LiCa2AgBr6 (R3) by DFT-PBEsol => bulk elastic modulus 29 GPa